Computed values

Crystal; Case; Method; Remark; Result
OH-terminated α-cristobalite SiO2(101) bearing 4.9 single Si–OH groups per square nanometer; "C atom (in C7H9O3Ru; bonded to 2 H and 2 C) of the adsorbed product of the step O-Ru(EtCp)* + O3 → O-Ru(EtCpO3)* (earlier: Ru(EtCp)(dmpd) binds at O-H and loses dmpd as Hdmpd; dmpd = 2,4-dimethylpentadienyl), areal coverage of 0.61 per square nanometer"; PBEsol ΔSCF on r2SCAN+rVV10 geometries; "its lab check passed, but had no case like this; the product may have lower forms"; C 1s core-level binding energy (CLBE, from the surface's pre-adsorption vacuum level, aligned to one measured peak) 290.35 eV
β-Si3N4 (0001) facet functionalized with NH2 at 6.0/nm² and NH at 6.0/nm²; "C atom (in C8H21N3Ta; bonded to N and 3 C) of the adsorbed product of the step N-Ta(NtBu)(NEt2)2* + NH3 → N-Ta(NtBu)(NH2)(NEt2)* + HNEt2 (earlier: Ta(NtBu)(NEt2)3 binds at N-H and loses NEt2 as HNEt2), areal coverage of 0.67 per square nanometer"; PBEsol ΔSCF on r2SCAN+rVV10 geometries; "its lab check passed, but had no case like this; the product may have lower forms"; C 1s core-level binding energy (CLBE, from the surface's pre-adsorption vacuum level, aligned to one measured peak) 290.26 eV
Ru(0001), with a full layer of H in fcc hollows; "C atom (in a molecule with no bond to the surface; bonded to 2 H and 2 C; one of 2 alike) of intact adsorbed trimethyl(pyrrolidino)silane, coverage 0.99 per nm²"; RPBE ΔSCF on r2SCAN+rVV10 geometries; its lab check passed, but had no case like this; C 1s binding energy (referenced to the Fermi level, calibrated to one measured line) 284.38 eV
amorphous HfO2 with a surface OH density of 6.7 nm⁻²; "C atom (in C6H17HfN2O; bonded to 3 H and N; one of 2 alike) of the adsorbed product of the step O-Hf(NEtMe)3* + H2O → O-Hf(NEtMe)2(OH)* + HNEtMe (earlier: Hf(NEtMe)4 binds at O-H and loses NEtMe as HNEtMe), areal coverage of 0.84 per square nanometer"; r2SCAN ΔSCF on r2SCAN+rVV10 geometries; "its lab check passed, but had no case like this; one small patch, and a learned potential made the glass; the product may have lower forms"; C 1s core-level binding energy (CLBE, from the surface's pre-adsorption vacuum level, aligned to one measured peak) 289.64 eV
hydroxylated anatase TiO2(001) surface (4.7 terminal OH/nm²); C atom (bonded to 2 H, O and C) of intact adsorbed EtOH, areal coverage of 0.78 per square nanometer; r2SCAN ΔSCF on r2SCAN+rVV10 geometries; the real surface's full reconstruction is left out; C 1s core-level binding energy (CLBE, from the surface's pre-adsorption vacuum level, aligned to one measured peak) 292.30 eV
(2×1)-reconstructed Si(100) surface with each dimer atom capped by one F; "C atom (in C6H15O3Si; bonded to 3 H and C; one of 3 alike) of reacted Si(OEt)4 (split into C6H15FO3Si (with F from the slab, with no bond to the surface) and C2H5O (on Si)), areal coverage of 0.85 per square nanometer"; PBEsol ΔSCF on r2SCAN+rVV10 geometries; "its lab check passed, but had no case like this; other products may be lower"; C 1s core-level binding energy (CLBE, from the surface's pre-adsorption vacuum level, aligned to one measured peak) 290.23 eV
hydroxylated monoclinic ZrO2(-111), with 4.5 bridging OH per nm²; "C atom (bonded to 3 H and N; one of 8 alike) of intact adsorbed Sn(NMe2)4, coverage 0.75 per nm²"; r2SCAN ΔSCF on r2SCAN+rVV10 geometries; "its lab check passed, but had no case like this; a bond of the surface opens"; C 1s core-level binding energy (CLBE, from the surface's pre-adsorption vacuum level, aligned to one measured peak) 289.77 eV
bare Pt(111); "C atom (in C6H14NSi; bonded to H, N and 2 C; one of 2 alike) of reacted SiH3(NiPr2) (split into C6H14NSi (on Pt) and 3 × H (on Pt)), coverage 0.94 per nm²"; RPBE ΔSCF on r2SCAN+rVV10 geometries; "its lab check passed, but had no case like this; other products may be lower; a charge-transfer final state, so the main line may lie higher"; C 1s binding energy (referenced to the Fermi level, calibrated to one measured line) 285.69 eV